Simulation summary

When MoOCl3 on O-precovered Mo(110) (10.7 O/nm²) (1.12 nm² cell) is calculated with rev-vdW-DF2 (remark: the layer rearranges into a higher form than its reference, and a lower one may exist; an adsorbed state may be short-lived; it may split as it lands; a ligand has nearly left the adsorbed molecule; the layer has a lower arrangement that the search missed), the shortest bond between an Mo atom of the adsorbate and an Mo atom of the surface is 2.61 Å, the shortest adsorbate-to-substrate Cl–Mo bond distance is 2.53 Å, the shortest adsorbate-to-substrate O–Mo bond distance is 2.07 Å, the longest Mo-Cl bond length in the adsorbate is 2.95 Å and the molybdenum–oxygen bond length in the adsorbate is 2.00 Å.